r2SCAN predicts that trigonal LaAgCdP2 (space group P3m1, #156) has a volume per atom of 23 Å^3/atom.